r2SCAN+rVV10 run on YCuS2 in P21/c, monoclinic, neutral point defect H_i, 32-atom supercell, elemental reference states finished: ΔE_f = 1.28 eV
vdW-DF-cx run on LaScNi4 in P6/mmm, hexagonal finished: electronic DOS in a window of about ±0.4 eV centered on the Fermi energy = 0.887 states/eV per atom, degree of spin polarisation around E_F = -3.96 %, maximum spin magnetic moment on a single atom = 0.158 Bohr magnetons
rev-vdW-DF2 run on CaZrIr4Si4 in P4/mmm, tetragonal, point defect Pd_Ir, 1 out of 12 (remark: doubtful: it includes the strain energy of another functional's geometry) finished: ΔE_sub = 0.47 eV
r2SCAN run on Sc5S6 in C2/m, monoclinic, point defect Mo_Sc (site 3 of 3), 1 out of 15 finished: lattice constant a = 6.348 Å, b-axis length = 11.01 Å, lattice constant c = 6.293 Å, ⟨d_NN⟩ (dopant site, 6-fold coordination) = 2.571 Å, volume change per atom = -1.094 %
rVV10 run on NbPtS4 in P-3m1, trigonal, point defect Br_S (next to 3 Nb), 1 out of 16 finished: electronic DOS in a window of about ±0.4 eV centered on the Fermi energy = 0.348 states/eV per atom
PBEsol run on LaNi9In2 in P4/mbm, tetragonal finished: electronic DOS in a window of about ±0.4 eV centered on the Fermi energy = 1.281 states/eV per atom, degree of spin polarisation around E_F = -12.39 %, maximum spin magnetic moment on a single atom = 0.160 Bohr magnetons
r2SCAN+SOC run on AgAl5(10-10) surface in P-3m1, trigonal, 9.9 Å thick finished: electronic DOS in a window of about ±0.2 eV centered on the Fermi energy = 0.354 states/eV per atom
HSE06 run on CuIn2AsS2 in I-4m2 finished: computed smallest direct gap = 0.635 eV
LDA run on ScRu4Sn6(100) surface in I-42m, tetragonal, 10.2 Å thick finished: electronic DOS in a window of about ±0.2 eV centered on the Fermi energy = 0.675 states/eV per atom
SevenNet-l3i5 (machine-learned potential) run on CsRbBr2F2 in Cmcm, orthorhombic finished: E_form = -1.88 eV atom⁻¹
LDA run on MgNiIn in Pnma, (100) surface, 4.3 Å film finished: electron work function = 3.46 eV
PET-OMat-S (machine-learned potential) run on YZn2Al2 in I4/mmm, tetragonal, neutral point defect V_Al, 25-atom supercell, elemental reference states finished: ΔE_f = 1.41 eV
r2SCAN run on NbWMo3(100) surface in I4mm, tetragonal, 6.3 Å thick finished: electron work function = 3.94 eV
HSE06 run on Ag3Cu2Al3 in P3m1, trigonal, neutral point defect Al_Cu (next to 3 Ag and 9 Cu), 32-atom supercell, elemental reference states (remark: doubtful: it includes the strain energy of another functional's geometry) finished: ΔE_f = -0.68 eV
PET-OMat-S+D3(BJ) (machine-learned potential) run on ZrBrCl in R3m, rhombohedral, 2D sheet, number of layers: 3 finished: cleavage energy = 0.31 J/m^2
LDA run on Ti2Se3(10-11) surface in R-3c, rhombohedral, 10.3 Å thick finished: electronic DOS in a window of about ±0.2 eV centered on the Fermi energy = 0.663 states/eV per atom
r2SCAN run on HfFeGe in P4/nmm, tetragonal finished: lattice constant a = 3.907 Å, lattice constant c = 6.156 Å, theoretical density = 10.85 g/cm^3, average nearest-neighbor distance = 2.501 Å, shortest interatomic distance = 2.417 Å
r2SCAN+rVV10 run on Hf3SSeTe4 in P3m1 finished: electronic DOS in a window of about ±0.4 eV centered on the Fermi energy = 0.152 states/eV per atom
HSE12s run on Cs6AlSb3(010) surface in P21/m, monoclinic, 6.4 Å thick finished: E_vac − E_CBM = 1.37 eV
r2SCAN run on Na3AsSe3 in R3c, Sn substituting for As, 1 in 4 finished: total magnetization of the cell = 0.999 Bohr magnetons, maximum spin magnetic moment on a single atom = 0.232 Bohr magnetons
LDA run on CsRbCa2Bi2 in P4mm, tetragonal, neutral point defect Cs_Rb, 24-site supercell finished: computed largest gap near E_F = 0.918 eV, computed energy gap between occupied and unoccupied states = 0.918 eV
PET-OMat-S (machine-learned potential) run on 2H-molybdenum disulfide in P63/mmc, hexagonal, point defect Pt_Mo, 1 out of 8 (remark: doubtful: it includes the strain energy of another functional's geometry) finished: ΔE_sub = 4.11 eV
PBEsol run on Zr2InN(001) surface in Cmcm, orthorhombic, 4.6 Å thick finished: electronic DOS in a window of about ±0.2 eV centered on the Fermi energy = 0.587 states/eV per atom
LDA run on HPbOI in C2/m, sheet, 2 layers finished: cleavage energy = 0.48 J/m^2
MACE-MPA-0 (machine-learned potential) run on Tc2P3 in C2/m, monoclinic finished: E_form = -0.55 eV atom⁻¹
r2SCAN+D4 run on lanthanum disilicate (La2Si2O7) in C2/m, monoclinic, (110) surface, 11.4 Å thick finished: E_vac − E_CBM = 0.99 eV
SevenNet-l3i5 (machine-learned potential) run on LaAuSn(11-20) surface in P63mc, hexagonal, 4.8 Å thick finished: surface energy = 0.79 J/m^2
r2SCAN run on rutile vanadium dioxide(110) surface in P42/mnm, tetragonal, 9.6 Å thick finished: electron work function = 5.73 eV; vs experimental value: VO2 (P21/c): work function = 4.81 eV
PBEsol run on Cs3MnF7 in P4/mbm, Sr substituting for Cs (10-fold site), 1 in 12 (remark: doubtful: the moment doesn't fit the electron count, so bands are partly filled on this k-mesh) finished: total magnetization of the cell = 12.86 Bohr magnetons, maximum spin magnetic moment on a single atom = 2.874 Bohr magnetons
r2SCAN-L run on Ta5NbC6 in P-3m1 finished: electronic DOS in a window of about ±0.4 eV centered on the Fermi energy = 0.308 states/eV per atom
HSE03 run on Ru3Rh2CoAl6 in Immm, orthorhombic finished: computed band gap = 0.00 eV
r2SCAN run on Ti3VC2N2(010) surface in C2/m, monoclinic, 4.5 Å thick (remark: doubtful: the average over energy may be far from the value at the Fermi level itself, and can even change the other way) finished: electronic DOS in a window of about ±0.2 eV centered on the Fermi energy = 0.410 states/eV per atom